BaSeO4 in I4_1/a
functional: r²SCAN
root-mean-square displacement of Ba along one axis at 298 K: 0.112 Å
root-mean-square displacement of Se along one axis at 298 K: 0.099 Å
root-mean-square displacement of O along one axis at 298 K: 0.141 Å